Crystal; Case; Functional; Remark; Result
Cl_i in a-In-Zn-O (In:Zn = 1:2); Fermi level at the conduction band edge, relative to ½Cl2; HISS; "a learned potential made the glass; not checked against measurements"; standard deviation over sites of the formation energy (charge -1) 0.34 eV
interstitial H in amorphous In-Zn oxide (In:Zn = 1:3); Fermi level at the conduction band minimum, against ½H2; DFT-HSE06; "a learned potential made the glass; not checked against measurements"; standard deviation over sites of the formation energy (charge +1) 0.22 eV
V_O in a-Al-Sn-Zn-O (Al:Sn:Zn = 1:2:4); Fermi level at the conduction band edge, relative to ½O2; DD-PBE0; "a learned potential made the glass; not checked against measurements"; "standard deviation over sites of the formation energy (charge +2) 0.77 eV; standard deviation over sites of the formation energy (charge 0) 0.39 eV"
an O vacancy holding one H in amorphous In-Sn-Zn oxide (In:Sn:Zn = 4:1:1); Fermi level at the conduction band minimum, against ½O2 and ½H2; HSE06 (relaxed in HSE06); "a learned potential made the glass; not checked against measurements; some of its traps are shallow in r2SCAN, and may ionise in a larger cell; at some sites another trap is over 1 eV lower"; standard deviation over sites of the formation energy (charge -1) 0.70 eV
V_O defect in amorphous Sn-Zn oxide, Sn/Zn = 1/2; Fermi level at the conduction band edge, relative to ½O2; DFT-r2SCAN; "a learned potential made the glass; not checked against measurements"; standard deviation over sites of the formation energy (charge +2) 0.79 eV